## Ti2TaMo3 (space group P4mm)
HSE06 results
calculated band gap: 0.00 eV

## AgSiY₂ (space group Fm3̄m), constrained to the La₂AgSi lattice
PBEsol results
calculated band gap: 0.00 eV

## ScNi3B2 (space group P6/mmm)
vdW-DF-cx results
calculated band gap: 0.00 eV

## Al₃Rh₂Ti (space group P4/mmm), +0.75% (001) biaxial strain
HISS results
calculated band gap: 0.00 eV

## AsSc₄Te₃ (space group Cmmm), constrained to the La₄AsTe₃ lattice
HSE06 results
calculated band gap: 0.00 eV

## MgB2C2 (space group Pnnm)
WC results
calculated band gap: 1.29 eV

## S₂Se₄Sn₃ (space group Cm), +1% (001) biaxial strain
HSE06+D3(BJ) results
calculated band gap: 1.47 eV

## Ba₃Ga₄O₉ (space group R3̄m)
HSE06 results
calculated band gap: 3.82 eV

## AgCuInSc (space group F4̄3m)
LDA results
calculated band gap: 0.00 eV

## AgCu5 (space group P4/mmm), +1.5% uniaxial strain along [110], other dimensions held
HSE06 results
calculated band gap: 0.00 eV

## AsTe₂ (space group C2/m), strained +1.5% in shear between [001] and [010]
HSE06 results
calculated band gap: 0.00 eV

## Co2Al2Si (space group C2/m)
N12 results
calculated band gap: 0.00 eV

## Ag₃Bi₂Ce (space group P3̄m1)
HISS results
calculated band gap: 0.00 eV

## Ba₃N₂OZn (space group P4/mmm)
HSE06 results
calculated band gap: 1.26 eV

## AlGaN₃Sc (space group Imm2), at p = 5 GPa
HSE06 results
calculated band gap: 2.97 eV

## BiIn₂S (space group R3̄m)
r2SCAN results
remark: doubtful: it relaxed to a cell whose proportions differ from the given one's by over 8%
calculated band gap: 0.00 eV